Crystal	Symmetry	Case	Functional	Remark	Magnetic moment [μB per atom]
CuNiPt2	P-1, no. 2	-	r2SCAN	doubtful	0.34
Mn2Cl2BrI	Cm	spins 120° spiral	optB86b-vdW+U	-	0.00
Mn5CuGe2	Amm2	-	r2SCAN	-	2.28
CrRh2Pb	I4/mmm, no. 139	biaxial ε∥ = +2%, (001) plane	PBEsol+SOC	-	0.00
Mn2IrCo2PdGa2	P-4m2	+1.2% biaxial strain in the (001) plane	BEEF-vdW	-	1.14
Gd3Pt2AuIn3	P-62m	on the lattice of La3Pt2AuIn3	PBEsol+SOC	-	2.36
Sm3S4	I-43d, no. 220	-	PBEsol	-	2.29
Li2MnTeO6	R3	spins up-up-down	HSE06	-	0.10
MnLi4Au	Cmmm, no. 65	-	HSE03	not the ground state	0.00
Pb2RuBiO6	Fm-3m, no. 225	-	r2SCAN	-	0.30
MnMo3Ga4	P4/mmm, no. 123	-	r2SCAN	not the ground state	0.49
TiMnCo2	P4/mmm, no. 123	-	r2SCAN	doubtful	1.24
Ti3Cu4	I4/mmm, no. 139	-	rMS-RPBEl	-	0.06
GdNiIn2	Cmcm, no. 63	-	SCAN+rVV10	-	1.86
Mn7CuO8	P4/mmm, no. 123	same cell size and shape as Mg7CuO8	PBEsol	-	1.84
TiAlO3	R-3	+1.5% biaxial strain in the (0001) plane, other dimensions held	r2SCAN	-	0.20
Fe2Ir4Pt3	C2/m	on the lattice of Fe2Ir4Ni3	PBEsol	-	0.48
IrNi5	P-62m, no. 189	(0001) plane strained biaxially by +1.5%, remaining dimensions unchanged	rMS-RPBEl	-	0.72
TiFePb	P6_3/mmc, no. 194	-	SCAN+rVV10	not the ground state; doubtful	0.55
chromium(III) oxychloride	-	two-dimensional structure, -0.5% in-plane uniaxial strain perpendicular to the shortest lattice vector	PBEsol	-	1.00
CaCr2S4	P2/m, no. 10	120° spiral magnetic order	HSE06	-	0.00
Pu4As3P	Pm-3m	-	PBEsol	-	2.49
GdAu2Li	Fm-3m, no. 225	-	HSE06	-	1.86
NpOSe	P4/nmm	+2.4% uniaxial strain along [100]	r2SCAN	doubtful: the cells may be in different spin or electronic states, so their differences needn't come from the stated change	1.00
TiFe2In	P4/mmm	spins up-down-up-down	PBEsol	-	0.00
CmO2	Fm-3m, no. 225	biaxial ε∥ = -0.5%, (111) plane	EV93	-	2.00
rutile vanadium dioxide	-	uniaxially strained by +1.5% along [110], zero transverse strain	HSE06	-	0.33
LuFeSi	Cmcm, no. 63	-	mBEEF	-	0.42
Fe2CrCSn	P4/mmm	+2% biaxial strain in the (001) plane	r2SCAN+SOC	-	0.98
MnFe2MgN	P4/mmm, no. 123	biaxial ε∥ = +2%, (001) plane	HSE06	-	1.67
Ni2SSe	P-4m2, no. 115	same cell size and shape as Pt2SSe	HSE06	doubtful	0.00
Mg2GdAg	I4/mmm, no. 139	-	LDA (VWN)	-	0.00